1. hydroxylated α-cristobalite SiO₂(101) (single silanols, 4.9 OH/nm²), band of the O-H stretch of OH bonded to Si (the lower in wavenumber of 2 such; one mode per cell) at the reacting site after the step Hf-O-H* + HfCl4 → Hf-O-HfCl3* + HCl (earlier: HfCl4 binds at O-H and loses Cl as HCl, then H2O replaces the grafted group's Cl with OH, releasing HCl (three times)), cell area 1.6 nm²: r2SCAN+rVV10 (remark: not checked against measurements; the product may have lower forms) surface-normal component of the infrared intensity per cell 11 km/mol
2. amorphous Al₂O₃ surface with an OH density of 7.2 nm⁻², Mo(CO)6 adsorbed on a full inhibitor layer of iodoethane (bound by EtI + H* → C2H5* + HI; 4.5 per nm²), 1.11 nm² supercell: r2SCAN+rVV10 (remark: not checked against measurements; one patch of a glass that a learned potential made; the slab has a lower form) adsorption energy for molecular (undissociated) adsorption, negative if favourable -0.63 eV
3. gaseous AuMe3(NCMe), NCMe: acetonitrile: PBE0-D3(BJ) shortest Au-C distance, centre to ligand 2.015 Å, longest Au-C bond length, centre to ligand 2.105 Å, Au-N bond length (central atom to ligand) 2.092 Å, IAO net atomic charge on the central gold atom 1.01 e, Bader partial charge on the Au centre 0.54 e
4. baddeleyite-type HfO₂, hydrogen–hydrogen complex (Hᵢ–Hᵢ), charge 0, C1 symmetry, local vibrational mode: the highest of 4, mainly a stretch of H-H: DFT-r2SCAN harmonic isotopic wavenumber shift for H → D substitution at both H sites of the defect -1253.1 cm⁻¹, harmonic H/D frequency ratio with both H atoms of the defect replaced by D 1.414
5. elementary step HF_ad → F_ad + H_ad on the Ru(0001) surface in the presence of 3.9 coadsorbed CO per nm², surface cell area 1.02 nm²: harmonic transition-state theory on RPBE//rev-vdW-DF2 (remark: any barrier to entering the layer is left out) log₁₀ of the reaction probability per gas-surface collision at 300 °C, without blocking by the layer -6.4
6. reaction Ir(C2H4)* → Ir* + C2H4* on Ir(111) precovered with 3.9 CO per nm², surface cell area 1.03 nm²: harmonic transition-state theory on optB88-vdW//rev-vdW-DF2 (remark: the same calculation in rev-vdW-DF2 missed its lab check on clean surfaces' barriers; DFT didn't follow the whole path) log10 k_fwd (s⁻¹) at 200 °C -2.1, log10 k_fwd (s⁻¹) at 300 °C 0.3, log10 k_fwd (s⁻¹) at 400 °C 2.1, log₁₀(k_−1/s⁻¹), reverse step, per site with θ = 1 for each reacting adsorbate, T = 300 °C 10.6
7. Ge (Fd3̄m), Ge vacancy at the undissociated screw dislocation, Burgers vector 1/2⟨110⟩, line along ⟨110⟩, core structure: glide set, reconstructed with a double period, one defect per 16.1 Å of line: HSE06 on r2SCAN geometries (remark: not checked against measurements; an electronic state is unsure) lowest-formation-energy charge state in the dislocation core, E_F − E_V = 48% of E_g 0.00 e, equilibrium charge state q in the bulk for E_F = E_VBM + 48% of E_g -2 e, 0/-1 charge-state transition energy in the bulk crystal, away from the dislocation, referenced to the bulk valence band edge 0.23 eV, -1/-2 charge-state transition energy in the bulk crystal, away from the dislocation, referenced to the bulk valence band edge 0.34 eV, -2/-3 charge-state transition energy in the bulk crystal, away from the dislocation, referenced to the bulk valence band edge 0.56 eV
8. gaseous Si(SiMe3)F3: PBE0-D3(BJ) μ 3.48 D, energy of the highest occupied molecular orbital -8.37 eV, theoretical energy difference between the LUMO and the HOMO 8.00 eV, zero-point vibrational energy (ZPVE) 317.7 kJ/mol, molar entropy under standard conditions of pressure, 298 K 442 J/(mol K), strongest infrared absorption peak, harmonic wavenumber 930 cm⁻¹
9. Zr(NMe2)4 adsorbed on a free monolayer of MoS2, non-dissociative adsorption, θ = 0.72 nm⁻²: r2SCAN+rVV10 (remark: not checked against measurements) energy of adsorption, negative when adsorption is favorable -0.84 eV
10. Cu interstitial in a-LaAlO₃, charge state 0, averaged over the lowest-energy site in each cell: HSE06 on r2SCAN geometries (remark: not checked against measurements; a learned potential made the glass; charge or spin leaves the guest in some cells) solution energy relative to a free Cu atom -0.53 eV
11. Al₃Ta(110) slab with one B atom substituted at the Ta site 4.0 Å below its Al-terminated surface, B moves off-site on relaxation: RPBE on rescaled rev-vdW-DF2 geometries (remark: the same calculation in rev-vdW-DF2 missed its lab check on pure metals) energy change on replacing one tantalum atom with boron drawn from gaseous BH₃ less 3/2 H₂, the removed atom going to solid tantalum 2.30 eV
12. TiSi2-type Al₂Ru: optB88-vdW//rev-vdW-DF2 enthalpy of formation -0.70 eV/atom
13. amorphous In₂O₃ (a-In₂O₃), In atom (bonded to 6 O; to 5 O without the defect; 2.71 Å from the defect) at interstitial H (charge -1; as a hydroxyl; nearest metals In at 2.7 Å, In at 2.9 Å, In at 2.9 Å, In at 3.0 Å and In at 3.2 Å): DFT-r2SCAN (remark: not checked against measurements; a learned potential made the glass; the structure isn't a minimum in HSE06; it may ionize in a larger cell; metals trap two of the electrons, and in HSE06 such forms are almost never as stable as charge +1; includes a lasting rearrangement of the glass; without the cell's charged background, about 0.2 eV higher per unit of positive charge; with the core hole its sign may differ) In 1s binding energy shift without final-state effects, relative to the In average in the defect-free film -0.07 eV, initial-state contribution to the In 1s binding energy shift, referenced to the same atom with no defect present -0.17 eV
14. the aqueous cleavage of the Ge-F bond of [GeF4-F]⁻ by OH⁻, 3 further explicit waters, etchant at 1 mol/L, associative path: PBE0-D3(BJ)/SMD//B3LYP-D4 (remark: this method missed its lab check; continuum solvation is poor at so high a charge) maximum Gibbs energy rise from the reactants or any minimum to a later transition state at 25 °C 58.4 kJ/mol, log10(k_Eyring/s⁻¹) per bond at 25 °C with 1 mol/L etchant 2.6
15. a free-standing (110) film of 6 cation layers cut from tetragonal (P42/nmc) Hf0.5Zr0.5O2, indexed on a 3.6 × 3.6 × 5.2 Å cell, Hf and Zr in alternate planes, at -3% biaxial strain, bare: one-shot HSE06 on r2SCAN+rVV10 orbitals and geometries (remark: not checked against measurements) E_bulk(parent crystal, same strain) − E_bulk(monoclinic P21/c, unstrained) 215.9 meV per cation
16. Si(111) whose top-layer Si atoms each carry one F, etch step (*Si)3Si• + CH3F(g) → (*Si)3SiF + CH3(g) (the dangling bond taking F from CH3F), 1.15 nm² surface cell: rev-vdW-DF2//r2SCAN+rVV10 (remark: r2SCAN+rVV10 missed its lab check on barriers; its electronic state is in doubt; semilocal DFT tends to lower or remove radicals' barriers) ΔE‡ relative to the adsorbed state 0.39 eV, saddle-point energy relative to the separated reactants 0.13 eV, backward barrier from the adsorbed product state 0.94 eV, overall barrier including desorption (largest rise from any state to a later one) 0.39 eV
17. an isolated pair of neutral Mg and Cl atoms, lowest electronic state found, relative to the separate atoms: scalar-relativistic r2SCAN (remark: not checked against measurements) V(r = 0.4 Å) 996.1 eV, V(r = 0.45 Å) 754.4 eV, V(r = 0.5 Å) 558.4 eV, V(r = 0.6 Å) 314.7 eV, V(r = 0.7 Å) 189.1 eV, V(r = 0.8 Å) 120.7 eV
18. an isolated pair of neutral In and Lu atoms, lowest electronic state found, relative to the separate atoms: scalar-relativistic Hartree-Fock (remark: not checked against measurements) V(r = 0.4 Å) 7789.9 eV, V(r = 0.45 Å) 5367.7 eV, V(r = 0.5 Å) 3782.5 eV, V(r = 0.6 Å) 2033.4 eV, V(r = 0.7 Å) 1163.4 eV, V(r = 0.8 Å) 682.7 eV
19. substitutional Ge on one Al site 2.8 Å below the Al-terminated RuAl(100) surface: rev-vdW-DF2 vertical position of Ge above the clean surface's outermost atoms -2.82 Å, off-centre displacement of the germanium atom 0.00 Å, shortest Ge–Ru distance 2.55 Å, shortest Ge–Al distance 2.86 Å, Bader net atomic charge Q(Ge) 0.25 e, Δr_max (host atoms) 0.05 Å
20. normal spinel Al₂MgO₄, fluorine interstitial defect (Fᵢ): G₀W₀@r2SCAN + r2SCAN relaxation energies (remark: a lower state may be missing; the host's gap may be too narrow; the carriers probably lie mostly on the host's atoms; not converged with the cell's size; not checked against measurements) (-/+) transition level above the valence band 3.24 eV
21. an isolated pair of neutral S and Re atoms, lowest electronic state found, positive if the Re end is positive: scalar-relativistic r2SCAN dipole moment with the atoms 0.25 Å apart -2.45 D, dipole moment with the atoms 0.3 Å apart -3.27 D, dipole moment with the atoms 0.35 Å apart -3.91 D, dipole moment with the atoms 0.4 Å apart -3.59 D, dipole moment with the atoms 0.45 Å apart -2.98 D, dipole moment with the atoms 0.5 Å apart -2.70 D
22. In-Zn-O in the amorphous phase (In:Zn at. ratio 1:2), In atom (bonded to 5 O; 3.83 Å from the defect) at an O vacancy holding one H (charge -1; as H on metal; the missing O was bonded to 1 In and 2 Zn; nearest metals Zn at 1.8 Å, Zn at 2.0 Å, In at 2.2 Å, In at 3.2 Å and Zn at 3.3 Å): HSE06 on r2SCAN geometries (remark: such values missed their lab check, which had only other elements; a learned potential made the glass; it may ionize in a larger cell; metals trap two of the electrons, and in HSE06 such forms are almost never as stable as charge +1) C_Q (e²qQ/h) of ¹¹⁵In 191 MHz
23. monoclinic (P21/c) Hf0.5Zr0.5O2 with Y on 6.25% of the cation sites and compensating vacancies on 1.56% of the O sites, clamped to the polar phase's (001) plane at +1% biaxial strain, in its own lowest orientation, one quasi-random Hf15Zr15Y2O63 cell: r2SCAN+rVV10 Z*(Y), mean 3.91 e, Z*(Hf), mean 5.13 e, Z*(Zr), mean 5.21 e, Z*(O), mean -2.59 e
24. interstitial H near the interface of SiO2 on Si(001) (model 3), 0.5 Å into the amorphous SiO2 from interface 1, bonded to 1 Si at charge +1, bonded to 1 Si at charge -1: DFT-HSE06 (remark: one site in one model; one charge is only metastable; this method missed its lab check; includes rebonding) mass-weighted atomic displacement on charge capture or emission, ΔQ (+1/-1) 12.0 amu^½ Å
25. CoCp2 adsorbed on hydroxylated wurtzite ZnO(10-10), with 3.0 terminal OH, 3.0 bridging OH and 3.0 H2O per nm², coverage 0.75 per nm², intact: r2SCAN+rVV10 (remark: the gap nearly closes, so it's sensitive to the cell and method) Q_Bader(adsorbate), net 0.34 e, vacuum energy level shift on adsorption -1.30 eV, absolute Hirshfeld spin moment of the adsorbate 0.61 μ_B
26. rutile-type TiO₂ with 1 substitutional Pb on the Ti sublattice and 1 vacancy on the O sublattice per 16-formula-unit cell, most stable configuration found, cell and ions fully relaxed, Cm symmetry, ideal rutile axes (a ≤ b): PBEsol on r2SCAN+rVV10 geometries (remark: not checked against measurements; the rutile cell is partly reconstructed; the rutile cell can't hold a distortion that may lower it) mean Born dynamical charge of titanium in the a direction 5.78 e, average Z*_bb(Ti) 5.78 e, mean cc component of the Born effective charge tensor of Ti 7.13 e, mean Born dynamical charge of lead in the a direction 4.05 e, average Z*_bb(Pb) 4.05 e, mean cc component of the Born effective charge tensor of Pb 3.10 e
27. N_O in amorphous In-Ga-Zn-O (In:Ga:Zn = 10:1:1), O site originally coordinated by Ga (1.86 Å) and three In (2.18, 2.24 and 2.28 Å): DD-PBE0 (remark: a learned potential made the glass; not checked against measurements, and a related check on crystals missed; one site in one model) ΔE_rxn of O vacancy filling (½N₂ reference, charge 0 → -1, E_F = E_C, negative when favored) -0.27 eV, ΔE_rxn of O vacancy filling (½N₂ reference, charge +2 → -1, E_F = E_C, negative when favored) -0.49 eV
28. Σ9 (111)/(-1-15)[1-10] asymmetric tilt grain boundary in bcc Nb: DFT-PBEsol (remark: the same calculation in r2SCAN missed its lab check; may depend on the cell's size) grain boundary energy 1.389 J m⁻²
29. tetragonal perovskite TiPbO₃, titanium-site phosphorus (P_Ti), at the chemical-potential limit giving the lowest formation energy, Δμ(P) = -2.64 eV, Δμ(Ti) = -4.66 eV (elemental references): r2SCAN with HSE06 band edges + a polaron self-interaction correction (remark: not checked against measurements) formation energy E_f of the defect with charge 0 for a Fermi level at the top of the valence band 3.03 eV
30. Si in place of one Al atom in the top plane of the Al(111) surface: BEEF-vdW on rescaled rev-vdW-DF2 geometries (remark: the same calculation in rev-vdW-DF2 missed its lab check on pure metals) E_f(Si_Al) with respect to solid Si and Al 0.41 eV, solute segregation energy (zero at the corresponding site 4.7 Å deep, negative where this site is more stable) -0.09 eV
31. hydrogenated amorphous silicon carbonitride (SiCN:H) with 21% H (modelled as Si46N32C26H28), reaction Si-C + NH3 → Si-NH2 + H-C of one molecule with one Si-C bond, at one 1.88 Å bond picked as typical, with the attacked Si bonded to 2 N and 2 C, and the leaving C to 1 H and 3 Si at angles of 109°, 114° and 116° to the bond, at the transition state: r2SCAN+rVV10 (remark: the glass is a bond-switching model) imaginary wavenumber ν̃‡ with the spectator glass atoms fixed 1322 cm⁻¹, leaving-group distance d(Si–C_lg) at the attacked Si 2.27 Å, distance from the molecule-derived N to the attacked Si site 1.85 Å, distance between the attacking molecule's nitrogen and the transferring hydrogen 1.32 Å, d(C_leaving–H_transferred) 1.36 Å
32. cubic perovskite AuCsCl₃, r2SCAN lattice parameters and atomic positions: HSE06 + Boltzmann transport with a constant mean free path (remark: the same calculation in r2SCAN missed its lab check; without dispersion, so weakly bound layers or chains may lie too far apart) Hall carrier density at 295 K from the absolute value of the average Hall coefficient 1.26 ×10²² cm⁻³, Hall mobility μ_H at 295 K per nanometer of mean free path 1.61 cm2/V·s